According to DFT-PBEsol, triclinic Ag3AuHg2O8 (P-1) (uniaxially strained by +1% along [100]) has an orientationally averaged effective hole mass (harmonic average) of 2.846 m₀, an E_strain of 0.306 meV/atom and a tension-positive uniaxial stress of 0.900 GPa.

According to DFT-r2SCAN, tetragonal Au7Li (I4/mmm) (using the Au7Cu cell parameters) (remark: doubtful) has a N(E) within ~0.2 eV of EF of 0.253 states/eV per atom.

At the DFT-r2SCAN level, cubic SmIr3B (Pm-3m) (-1.5% isotropic strain within the (001) plane) (remark: doubtful: the cells may be in different spin or electronic states, so their differences needn't come from the stated change) shows a N(E) within ~0.2 eV of EF of 1.278 states/eV per atom, a degree of spin polarisation around EF of 60.85 %, a largest local spin magnetic moment μ_spin of 5.051 Bohr magnetons and an E_strain of -3.619 meV/atom.

According to vdW-DF-cx, trigonal Sr2LaFe3O9 (P-3m1) has a magnetic moment per atom of 0.7 μB per atom.

At the DFT-PBEsol level, monoclinic TaAs2 (C2/m) (uniaxially strained by -3% along [010]) shows a V/N of 17 Å^3/atom.

At the r2SCAN+D3(BJ)-ATM level, In7PAs4Sb2 (R3m) shows a formation energy of -0.3 eV atom⁻¹.

At the DFT-PBEsol level, cubic Ti6InBi (Pm-3) shows a V/N of 18 Å^3/atom.

According to MACE-MPA-0 (machine-learned potential), HfFeRhIn (F-43m) has a bulk elastic modulus of 148 GPa.

According to DFT-PBEsol, rhombohedral In4Al3P4As3 (R3m) has an orientationally averaged effective hole mass (harmonic average) of 0.213 m₀.

According to r2SCAN+D3(BJ), cubic Kr (Fm-3m) has a V/N of 46 Å^3/atom.

According to r2SCAN+D3(BJ), monoclinic Si2H8NO2P (P2_1/c) (remark: doubtful: it relaxed to a cell whose proportions differ from the given one's by over 8%) has a formation energy of -0.5 eV atom⁻¹.

According to DFT-HSE06, cubic Be5Fe (F-43m) (uniaxially strained by -3% along [001]) has a calculated bandgap energy of 0.0 eV.

At the SevenNet-0 (machine-learned potential) level, tetragonal MgAs2O6 (P-42_1m) shows a formation energy of -1.5 eV atom⁻¹.

According to DFT-PBEsol, tetragonal BaLu2PdO5 (P4/mbm) has a formation energy of -2.7 eV atom⁻¹.

According to SCAN, Cu2MnGeS4 (I-42m) has a V/N of 19 Å^3/atom.

At the SOGGA level, rhombohedral HgIn4Sb4Se (R3m) (uniaxially strained by -0.8% along [11-20]) shows an E_strain of 0.276 meV/atom and a tension-positive uniaxial stress of -0.370 GPa.

According to DFT-r2SCAN, TaNb2MoCo8 (P3m1) (at 2.5 GPa) has a N(E) within ~0.4 eV of EF of 1.133 states/eV per atom, a degree of spin polarisation around EF of -25.54 % and a largest local spin magnetic moment μ_spin of 1.738 Bohr magnetons.

At the PET-OMat-S (machine-learned potential) level, tetragonal CuAuAgIn (I-4m2) (under an applied pressure of 6 GPa) shows a V/N of 17 Å^3/atom.

At the optB88-vdW level, 1T-VSe2 (under an applied pressure of 0.5 GPa) shows an elastic constant C12 of 17.92 GPa, an elastic constant C13 of 24.10 GPa, an elastic constant C33 of 47.93 GPa, an elastic constant C44 of 16.36 GPa, a largest local spin magnetic moment μ_spin of 1.142 Bohr magnetons and a VRH Poisson's ratio of 0.254.

According to GW (G0W0@r2SCAN), orthorhombic C6H6O7 (P2_12_12_1) has a calculated bandgap energy of 8.1 eV.

According to DFT-PBEsol, trigonal CoCu2In3 (P-3m1) has a V/N of 16 Å^3/atom.

At the TASK level, BaLu2O4 (Fd-3m) shows an orientationally averaged effective hole mass (harmonic average) of 1.475 m₀.

According to DFT-r2SCAN, orthorhombic BaCaCdAs2 (Cmc2_1) has a formation energy of -1.2 eV atom⁻¹.

At the MACE-MPA-0 (machine-learned potential) level, Sc2TiP3 (P-3m1) shows a lowest optical phonon frequency at Γ (imaginary shown as negative) of 140.7 cm⁻¹.

At the SCAN level, tetragonal HfNb2In (P4/mmm) shows a formation energy of -0.1 eV atom⁻¹.

According to DFT-HSE06, NiCu4Al2 (I4mm) has a calculated bandgap energy of 0.0 eV.

According to M06-SX, monoclinic GaAlBP3 (Cm) has a calculated bandgap energy of 1.6 eV.

At the DSH level, BaCdGeS4 (P21/m) shows an optical absorption threshold at 10 per micron of 4.704 eV, a reflectance at 589 nm of 15.33 %, an index of refraction at 589 nm of 2.287, an extinction coefficient k at 589 nm of 0.000, an index of refraction at 193 nm of 3.112 and an extinction coefficient k at 193 nm of 1.355.

According to DFT-r2SCAN, monoclinic Ba2Ag2Zn4GaPb (C2) (ε = -2.4% along [010], all other strain components zero) has a N(E) within ~0.2 eV of EF of 0.406 states/eV per atom, an E_strain of 3.067 meV/atom and a tension-positive uniaxial stress of -1.821 GPa.

At the PET-OMat-S (machine-learned potential) level, orthorhombic TaCoSi (Pnma) shows a bulk elastic modulus of 223 GPa.

At the WC level, tetragonal CoPt6Sn (P4/mmm) shows a calculated bandgap energy of 0.0 eV.

At the rSCAN level, cubic Ag (Im-3m) (under an applied pressure of 5 GPa) shows a N(E) within ~0.2 eV of EF of 0.266 states/eV per atom and an average electron speed at the Fermi level of 14.45 10⁵ m/s.